gas-phase dissociative electron attachment e⁻ + ZnCl2(SMe2) → ZnCl(SMe2)⁻ (as loosely held pieces) + Cl; r2SCAN-D4//ωB97X-D3(BJ) (remark: not checked against measurements); 0 K thermochemical limit for the reaction 2.83 eV
β-silicon carbide, As interstitial (As_{i}), 1×10²⁰ cm⁻³ of defects in the +5 charge state, neglecting phonon-carrier scattering; HSE06 (partly with r2SCAN force constants) + T-matrix and Boltzmann transport (remark: the same calculation in r2SCAN missed its lab check on dopants that give free carriers; the defect's scattering is probably a little low; may not be converged in the phonon mesh); LTC at room temperature with a 20 nm boundary MFP 23.9 W m⁻¹ K⁻¹; LTC at room temperature with a 100 nm boundary MFP 45.3 W m⁻¹ K⁻¹; LTC at room temperature with a 1000 nm boundary MFP 79.8 W m⁻¹ K⁻¹
In-Ga-Zn oxide (amorphous, 4:2:3 metal atomic ratio), Ga atom (bonded to 4 O; 2.70 Å from the defect) at an O vacancy (charge +2; the missing O was bonded to 2 In, 1 Ga and 1 Zn; nearest metals Zn at 2.0 Å, In at 2.3 Å, In at 2.4 Å, Ga at 2.5 Å and Ga at 2.7 Å); r2SCAN meta-GGA (remark: such values missed their lab check; a learned potential made the glass; the sign means little, as η is near 1); ⁷¹Ga QCC (C_Q) -10.7 MHz; η_Q 0.94
ZrO2 in the monoclinic P21/c phase with cation-site fractions of 6.25% Gd and 3.12% Ti and a compensating O-site vacancy fraction of 1.56%, unstressed, disorder represented by a single Zr29Gd2TiO63 quasirandom cell; HSE06 on r2SCAN+rVV10 geometries (remark: not checked against measurements; 4f levels left out); theoretical band gap E_g (counting any defect levels) 4.39 eV
Ni(tmeda)Cl adsorbed on Ni/Si-terminated NiSi(111), tmeda: tetramethylethylenediamine; RPBE//rev-vdW-DF2 (remark: the same calculation in rev-vdW-DF2 missed its lab check); formation energy referenced to solid Ni and gas-phase CH4, NH3, HCl and H2 5.78 eV
polar orthorhombic hafnium oxide in Pca2_1, Si–vacancy defect pair (SiHf–VO), ground-state structure at each charge state q; DD-r2SCAN (remark: not checked against measurements); V_rel (q = 0) 0.7 Å3; dE_f/dε for biaxial strain in the (001) plane, tension positive, q = 0 31 meV/%; dE_f/dε (uniaxial stress ∥ [100], tensile ε > 0, q = 0) -33 meV/%
Ir-Al compound IrAl in Pm-3m, F interstitial (F_{i}), in equilibrium with HF and H2 at 1 bar each, compound phases excluded; PBEsol on rescaled r2SCAN geometries (remark: not checked against measurements; the real crystal is probably full of vacancies, unlike this ideal one); log₁₀ solubility of F (F/host atomic ratio) at 100 °C -67.9; log₁₀ solubility of F (F/host atomic ratio) at 400 °C -39.5; log₁₀ solubility of F (F/host atomic ratio) at 800 °C -26.2
bare Mo(110) slab, tricarbonyl(trimethylenemethane)ruthenium adsorbed on a full inhibitor layer of acetic acid (bound by AcOH → C2H3O* + O* + ½ H2; 3.9 per nm²), surface cell area 1.54 nm²; transition-state theory on r2SCAN+rVV10 (remark: not checked against measurements; the inhibitors move aside, over an unknown barrier; with estimated vibrations); log10 of the rate constant for non-dissociative desorption in s⁻¹ at 150 °C 12.7
gaseous Ti(SH)4, name: tetrakis(sulfanyl)titanium; r2SCAN-D4//ωB97X-D3(BJ) (remark: not checked against measurements); vertical ionization potential 9.30 eV; adiabatic ionization potential 8.87 eV; vertical electron affinity (VEA) 1.60 eV; EA_ad 2.18 eV; VDE (anion) 2.50 eV
In-Ga-Zn oxide (amorphous, 1:3:6 metal atomic ratio), In atom (bonded to 6 O; to 5 O without the defect; 2.80 Å from the defect) at interstitial H (charge -1; as a hydroxyl; nearest metals Zn at 2.4 Å, Zn at 2.7 Å, In at 2.7 Å, In at 2.7 Å and In at 2.8 Å); LAK on r2SCAN geometries (remark: such values missed their lab check, which had only other elements; a learned potential made the glass; metals trap two of the electrons, and in HSE06 such forms are almost never as stable as charge +1; includes a lasting rearrangement of the glass); QCC C_Q for In-115 -149 MHz
α-quartz SiO2(0001) with 9.7 geminal silanols per nm², etch step (*O)2Si(OH)2 + HF(g) → (*O)2SiF(OH) + H2O(g) (HF replacing OH), 1.44 nm² cell; r2SCAN+rVV10; new Si–F bond length in the product 1.58 Å
amorphous In-Ga-Zn oxide (In:Ga:Zn = 5:1:3), In atom (with a share of the trapped electrons; neighbours O at 2.07, 2.18, 2.29 and 2.46 Å; nearest metal In at 2.87 Å; 3.53 Å from the defect) at interstitial H (charge -1; as a hydroxyl; nearest metals Zn at 2.6 Å, In at 2.8 Å, In at 2.9 Å, In at 3.1 Å and In at 3.1 Å); LAK on r2SCAN geometries (remark: such values missed their lab check, which had only other elements; a learned potential made the glass; metals trap two of the electrons, and in HSE06 such forms are almost never as stable as charge +1; includes a lasting rearrangement of the glass); QCC C_Q for In-115 277 MHz; η_Q 0.60
reaction Ru(C6H6)(chd)* → Ru(cyclo[CCHCHCHCHCH])(chd)* + H* on Ru(0001) precovered with 5.0 O per nm², 1.59 nm² cell, chd: 1,3-cyclohexadiene; harmonic transition-state theory on RPBE//rev-vdW-DF2 (remark: any barrier to entering the layer is left out; may be too fast, as any rise to the separated fragments isn't counted); log10(reaction probability per collision from the gas) at 300 °C, site blocking by the layer ignored -12.1
In-Ga-Zn oxide (amorphous, 10:1:1 metal atomic ratio), O atom (bonded to 3 In; 2.68 Å from the defect) at an O vacancy holding two H (charge +2; as one H on metal and a hydroxyl; the missing O was bonded to 3 In and 1 Zn; nearest metals In at 1.9 Å, In at 2.3 Å, Zn at 2.6 Å, In at 2.8 Å and In at 3.4 Å); r2SCAN meta-GGA (remark: such values missed their lab check; a learned potential made the glass); electric quadrupole coupling constant C_Q of the O-17 nucleus 0.70 MHz; η_Q 0.14
supported Pt_4 cluster on bare β-phase Si3N4(0001), most favorable adsorption geometry found, cluster unreacted with the surface; rev-vdW-DF2 (remark: the same calculation in r2SCAN+rVV10 missed its lab check; the surface is metastable, as it has a lower form); cluster binding energy per atom vs. separated adatoms on the surface (positive = bound) 0.05 eV; single-atom removal energy, referenced to an isolated adatom on the surface -0.41 eV; formation energy per atom relative to the bulk metal 0.32 eV; splitting energy into 2-atom + 2-atom adsorbed clusters -0.55 eV
sinoite (disilicon dinitride oxide), Mn interstitial (Mn_{i}); G0W0 from r2SCAN + r2SCAN relaxation energies (remark: a lower state may be missing; less sure for a partly filled d or f shell; an unsure finite-size correction; a charge may not be stable; the host's gap may be too narrow; not converged with the cell's size; not checked against measurements); (2-/3-) charge transition level above the VBM 6.66 eV
loss of one H atom from adsorbed CH2N to the surface, forming HCN* and H*, on Si-terminated TaSi2(10-12); harmonic transition-state theory on r2SCAN+rVV10//rev-vdW-DF2 (remark: the same calculation in rev-vdW-DF2 missed its lab check on barriers; the surface itself rearranges); 200 °C forward rate constant, log10(k/s⁻¹) -2.0; 300 °C forward rate constant, log10(k/s⁻¹) 0.7; 400 °C forward rate constant, log10(k/s⁻¹) 2.6; log10 k_b (s⁻¹ per site, unit coverages) at 300 °C 1.8
acid dissociation [VO(O2)(H2O)4]⁺ ⇌ [VO(O2)(OH)(H2O)3] + H⁺ in water, ligand, in any protonation state: peroxide; r2SCAN-D4/SMD//B3LYP-D4 with no outer waters and a literature proton hydration energy (remark: the same calculation in ωB97M-V/SMD missed its lab check; the method's mean absolute error on like measurements is 4.0 log units); pKa value at 25 °C 0.8
post-reactive complex for Ti(CH3)Cl3 + Al(CH3)3 → Ti(CH3)2Cl2 + Al(CH3)2Cl (ligand exchange, gas phase), spin multiplicity 1; PW6B95-D3(BJ)//ωB97X-D3(BJ) (remark: not checked against measurements); H − H(separated reactants) at 298 K -73.0 kJ mol⁻¹
fcc silver, Si at a substitutional site (SiAg); DFT (PBEsol) (remark: this method missed its lab check); formation energy relative to the unstrained crystal at -1.5% hydrostatic volume strain -22 meV; formation energy relative to the unstrained crystal at +1.5% hydrostatic volume strain 21 meV; ΔE_f at -2% biaxial strain in the (111) plane -40 meV; ΔE_f at +2% biaxial strain in the (111) plane 36 meV; formation energy change ΔE_form (uniaxial stress ∥ [100], -1% strain) -4 meV; formation energy change ΔE_form (uniaxial stress ∥ [100], +1% strain) 0 meV
a-InGaZnO4, one He atom, at rest in the lowest-energy site of one cell, centered 2.27 Å from the nearest atom of the pristine glass, shortest contact He–Ga 2.31 Å; r2SCAN+rVV10 (remark: a learned potential made the glass); rigid-host harmonic ω_max of the guest 430 1/cm; 2nd highest harmonic frequency of the guest (host atoms fixed) 250 1/cm; 3rd highest harmonic normal-mode frequency of the gas species with the glass network fixed 200 1/cm
In-Ga-Zn oxide (amorphous, 1:1:2 metal atomic ratio), O atom (neighbours Ga at 1.82 Å (which has 4 O), Ga at 1.82 Å (4 O), In at 2.21 Å (6 O); 2.55 Å from the defect) at an O vacancy holding one H (charge +1; as H on metal; the missing O was bonded to 1 Ga and 2 Zn; nearest metals Zn at 1.7 Å, Zn at 1.8 Å, Ga at 2.6 Å, Zn at 3.1 Å and Ga at 3.2 Å); r2SCAN ΔSCF (remark: not checked against measurements; a learned potential made the glass; without the cell's charged background, about 0.2 eV higher per unit of positive charge); core-electron binding energy shift ΔCEBE of O 1s from the O mean in the defect-free film 0.23 eV
one oxygen atom introduced into the amorphous Ru70Ta30 structure, in one cell, at the highest saddle of the easiest endless path, with nearby atoms Ru 1.99, Ru 2.03, Ru 2.04, Ta 2.16, Ta 2.65 Å away; r2SCAN meta-GGA (remark: a learned potential made the glass); imaginary vibrational frequency of O in the fixed host (lowest of three modes) 113 cm⁻¹; ν_2 of O (fixed host, ν_1 ≤ ν_2 ≤ ν_3) 491 1/cm; vibrational frequency ν_max of O (highest of 3 modes, fixed host) 591 1/cm
bare Si(100), with buckled dimers (p(2×2)), surface Si atom (bonded to 3 Si, and to C of the adsorbate; 0.4 Å below the adsorbate-free surface's top heavy atom; one of 2 alike) beside intact adsorbed C2H2, coverage 0.85 per nm²; PBEsol ΔSCF on r2SCAN+rVV10 geometries; Si 2p3/2 core-electron binding energy (CEBE) from the adsorbate-free substrate's vacuum level on a scale anchored to one measured line 104.22 eV; Si 2p3/2 binding energy shift relative to the substrate peak -0.12 eV